Calculated properties

Q: What does PBEsol give for the band of the Si-H stretch of SiH bonded to three Si (one mode per cell) at the reacting site before the step Si-H* + B2H6 → Si-B2H5* + H2 on H-passivated Si(100)-2×1 surface made up of H–Si–Si–H dimers (1.2 nm² cell)?
A: The mean bond distance of the stretching bonds is 1.506 Å.

Q: What does one-shot HSE06 on r2SCAN+rVV10 orbitals and geometries give for a free-standing Hf0.5Zr0.5O2 slab (parent phase: polar orthorhombic Pca21, orientation: (010), cation layers: 6) (polar axis c, Hf and Zr in alternate planes, 2×1 cell, bare, doped with 2 Gd for Hf and 1 O vacancy per 53 Å² cell, dopants in the middle layers) (remark: not checked against measurements; the doped film is only metastable; the k-mesh can miss a band edge; 4f levels left out)?
A: The ionization energy of the surface with the higher vacuum level is 8.85 eV, the ionization potential (IP) at the face with the lower vacuum level is 8.74 eV, the depth of the conduction band minimum below the higher of the two surface vacuum levels is 4.02 eV, the depth of the conduction band minimum below the lower of the two surface vacuum levels is 3.92 eV and the calculated band-gap energy (counting any surface states) is 4.83 eV.